BaMgAg$_{2}$Zn (Imm2, #44) by DFT-HSE06 => formation energy -0.2 eV/atom
Ta$_{4}$Co$_{3}$ (P6/mmm, #191) by PET-OMat-S (machine-learned potential) => formation energy -0.2 eV/atom
Zr2Al (I4/mmm) by DFT-r2SCAN => formation energy -0.3 eV/atom
InGa$_{2}$P$_{3}$ (Cc, #9) by DFT-PBEsol => formation energy -0.3 eV/atom
NbMoAs$_{2}$ (Imm2, #44) by DFT-PBEsol => formation energy -0.5 eV/atom
In2Al5As4Sb3 (R3m) by DFT-r2SCAN => formation energy -0.4 eV/atom
Sc$_{4}$Ag$_{4}$Al$_{3}$In (Imm2, #44) by DFT-PBEsol (remark: doubtful: it relaxed to a cell whose proportions differ from the given one's by over 8%) => formation energy -0.4 eV/atom
Sn$_{3}$Te$_{2}$Se (R32, #155) by DFT-HSE06 => formation energy -0.1 eV/atom
CdZnAl3InO8 (Cm) by DFT (LDA) => formation energy -2.5 eV/atom
InAuSb2 (P-4m2) by DFT-PBEsol => formation energy 0.1 eV/atom
Gd₅ScTeO₁₂ (P1) by DFT-PBEsol => formation energy -3.1 eV/atom
LiHfPtGa (F$\bar{4}$3m, #216) by DFT-PBEsol => formation energy -0.8 eV/atom
Tl$_{2}$HfCl$_{2}$Br$_{4}$ (C2/m, #12) by DFT-PBEsol => formation energy -1.4 eV/atom
Zr$_{6}$Si$_{2}$Al (P$\bar{6}$2m, #189) by DFT-PBEsol => formation energy -0.6 eV/atom
Sc$_{4}$Pd$_{3}$PtBi$_{4}$ (P$\bar{4}$3m, #215) by DFT-r2SCAN => formation energy -1.0 eV/atom
SrFeF6 (R-3) by r²SCAN+rVV10 => formation energy -3.0 eV/atom
HfWB$_{2}$ (Amm2, #38) by PET-OMAD-S (machine-learned potential) => formation energy -0.7 eV/atom
InB$_{3}$As$_{2}$Sb$_{2}$ (C2, #5) by AM05 (remark: doubtful: it includes the strain energy of another functional's geometry) => formation energy 0.3 eV/atom
LaSiAl$_{3}$ (I4mm, #107) by DFT (LDA) => formation energy -0.4 eV/atom
Cd$_{6}$STe$_{5}$ (C222, #21) by DFT (LDA) (remark: doubtful: it includes the strain energy of another functional's geometry) => formation energy -0.4 eV/atom
Si2Te3 (P-31m) by rVV10 => formation energy 0.1 eV/atom [measured: Si2Te3 (P-31c): formation enthalpy = -18.3 kcal/mol (mass spectrometry of vapour)]
RbKTl2Au4Te4 (C2/m) by optB88-vdW (remark: doubtful: it includes the strain energy of another functional's geometry) => formation energy -0.4 eV/atom
CdPb3S3Se (Pmmm) by r²SCAN+rVV10 (remark: doubtful: it includes the strain energy of another functional's geometry) => formation energy -0.7 eV/atom
full-Heusler LiIrGa$_{2}$ by SG4 => formation energy -0.5 eV/atom